Formula  Space group  Case  Theory  Remark  Decrease in the lattice contribution to the thermal conductivity at room temperature [%]  Increase in thermal resistivity at room temperature [m K/kW]
cubic gallium monoarsenide  -  interstitial Pt atom, neutral, 1e20 defects/cm³  HSE06 (partly with r²SCAN force constants) + T-matrix and Boltzmann transport  the same calculation in r2SCAN missed its lab check; rough, as an atom is too loosely held to be harmonic  61  34
AlSb  F-43m  interstitial H, charge +1, no free-carrier scattering, 1e20 defects/cm³  PBEsol (partly with r²SCAN force constants) + T-matrix and Boltzmann transport  the same calculation in r2SCAN missed its lab check on dopants that give free carriers; the defect's scattering is probably a little low; rough, as an atom is too loosely held to be harmonic  41  17
wurtzite AlN  P63mc  Ir on Al's site, charge -1, 3 unpaired electrons, no free-carrier scattering, 1e20 defects/cm³, averaged over directions  r²SCAN + T-matrix and Boltzmann transport  this method missed its lab check on dopants that give free carriers; the defect's scattering is probably a little low; leaves out scattering by the defect's spin or reorientation  67  6.0
wurtzite BeO  P63mc  C on Be's site, charge -2, C relaxed off the site, like an interstitial beside a vacancy, no free-carrier scattering, 1e20 defects/cm³, averaged over directions  HSE06 (partly with r²SCAN force constants) + T-matrix and Boltzmann transport  the same calculation in r2SCAN missed its lab check on dopants that give free carriers; the defect's scattering is probably a little low  67  5.2